First-principles data

Compound, Space group, System, Method, Remark, Result
MnP-type PtGe, Pnma, "(100) surface, 11.5 Å film", PBE, -, density of states within about 0.2 eV of the Fermi level 0.329 states/eV per atom
Ti2N, I41/amd, "(001) surface, 8.7 Å film", LDA, -, density of states within about 0.2 eV of the Fermi level 0.546 states/eV per atom
orthorhombic W3GeSi5, Fmm2, "(010)-oriented surface, 6.9 Å film", PBE, -, density of states within about 0.2 eV of the Fermi level 0.702 states/eV per atom
Bi-I, -, "(0001)-oriented surface, 11.5 Å film", PBEsol, doubtful, density of states within about 0.2 eV of the Fermi level 0.098 states/eV per atom
monoclinic CoIrGeSi, P2_1, "(100)-oriented surface, 4.6 Å film", r2SCAN+rVV10, -, density of states within about 0.2 eV of the Fermi level 0.493 states/eV per atom
orthorhombic BiAu3, Pmmn, "(100)-oriented surface, 9.1 Å film", PBEsol, -, density of states within about 0.2 eV of the Fermi level 0.373 states/eV per atom
orthorhombic HgMg2, Pnma, "(100)-oriented surface, 12.2 Å film", PBE, -, density of states within about 0.2 eV of the Fermi level 0.335 states/eV per atom
monoclinic Al2Ni3Sb2, Cm, "(010)-oriented surface, 5.9 Å film", r2SCAN, -, density of states within about 0.2 eV of the Fermi level 0.544 states/eV per atom
hexagonal Os2Hf, P6_3/mmc, "(10-10)-oriented surface, 4.5 Å film", PBE, -, density of states within about 0.2 eV of the Fermi level 1.117 states/eV per atom
hexagonal Al6NiRu, P-6m2, "(11-20)-oriented surface, 8.4 Å film", LDA, -, density of states within about 0.2 eV of the Fermi level 0.343 states/eV per atom
rhombohedral GaAuS2, R3m, "2D slab, 4 layers", PBE+D3(BJ), -, density of states within about 0.2 eV of the Fermi level 0.239 states/eV per atom
CsFe2As2, I4/mmm, "(101) surface, 7.2 Å film", PBEsol, -, density of states within about 0.2 eV of the Fermi level 0.810 states/eV per atom; spin polarisation near the Fermi level -50.06 %; largest spin moment on one atom 2.149 μB
TiPdSi2, Pmn21, "(100) surface, 7.8 Å film", optB88-vdW, -, density of states within about 0.2 eV of the Fermi level 0.566 states/eV per atom
cubic ZrN, -, "(001)-oriented surface, 9.2 Å film", PBE, -, density of states within about 0.2 eV of the Fermi level 0.470 states/eV per atom
body-centered cubic K, -, "(110)-oriented surface, 11.1 Å film", PBE, -, density of states within about 0.2 eV of the Fermi level 0.840 states/eV per atom
L12 NiPt3, Pm-3m, "(111)-oriented surface, 6.7 Å film", PBE, not the ground state, density of states within about 0.2 eV of the Fermi level 1.835 states/eV per atom; spin polarisation near the Fermi level -50.23 %; largest spin moment on one atom 0.945 μB